Q: What does r2SCAN with HSE06 band edges give for an iodine atom occupying a phosphorus lattice site in zinc-blende gallium phosphide (space group F4̄3m, no. 216) (remark: a further charge may be stable)?
A: The highest stable charge q is 2 e and the lowest stable net charge is 0.00 e.

Q: What does HSE06 give for a manganese interstitial in ordered Ga₀.₅Al₀.₅Sb (space group P4̄m2, no. 115) (ordered alloy) (remark: a lower state may be missing; a further charge may be stable; this method missed its lab check)?
A: The highest stable charge q is 2 e and the lowest stable net charge is 0.00 e.

Task: estimate the HSE06 result for a carbon interstitial in ordered In₀.₅Al₀.₅P (space group P4̄m2, no. 115) (remark: a lower state may be missing; a charge may not be stable; this method missed its lab check).
Answer: highest stable charge q 2 e

Task: estimate the DD-RSH-CAM result for a silicon atom occupying an oxygen lattice site in wurtzite zinc oxide.
Answer: highest stable charge q 6 e

Task: estimate the HSE06 result for interstitial Ta in Ga7AlAs8 (space group F-43m) (an ordered alloy) (remark: a lower state may be missing; this method missed its lab check).
Answer: highest stable charge q 2 e and lowest stable net charge 0.00 e

Q: What does HSE06 give for a palladium interstitial in zinc telluride (ZnTe) (space group F4̄3m, no. 216) (remark: a lower state may be missing; a further charge may be stable; this method missed its lab check)?
A: The highest stable charge q is 1 e and the lowest stable net charge is 0.00 e.

Q: What does r2SCAN with HSE06 band edges give for interstitial Au in Ta3N5 (space group Cmcm) (remark: a further charge may be stable; a lower state may be missing)?
A: The highest stable charge q is 3 e and the lowest stable net charge is 1 e.

Task: estimate the r2SCAN with HSE06 band edges result for a cerium atom occupying an aluminum lattice site in ordered Sc₀.₁₂₅Al₀.₈₇₅N (space group Cm, no. 8) (ordered compound, not a random alloy, Wyckoff site 2a, 4 × N at d_avg = 1.91 Å) (remark: a further charge may be stable; not checked against measurements).
Answer: highest stable charge q 1 e and lowest stable net charge -1 e